Task: estimate the r2SCAN meta-GGA result for SmSnF7 [P21/c] (at 300 K).
Answer: cubic forces at classical thermal displacements percent of harmonic 18, four phonon percent of heat carrying phonons scattering 12 and tunnelling percent of conductivity 22

Q: What does r2SCAN meta-GGA give for rubidium chromium selenide (RbCrSe₂) [R3m, No. 160] (T/K = 600)?
A: The cubic forces at classical thermal displacements percent of harmonic is 25, the four phonon percent of heat carrying phonons scattering is 16 and the tunnelling percent of conductivity is 4.

Task: estimate the r2SCAN meta-GGA result for indium aluminum oxide (InAlO₃) [R3̄, No. 148] (T/K = 600).
Answer: cubic forces at classical thermal displacements percent of harmonic 18, four phonon percent of heat carrying phonons scattering 8 and tunnelling percent of conductivity 10

Task: estimate the r2SCAN meta-GGA result for CaP₂N₄ [Cc, No. 9] (T/K = 600).
Answer: cubic forces at classical thermal displacements percent of harmonic 16, four phonon percent of heat carrying phonons scattering 13 and tunnelling percent of conductivity 16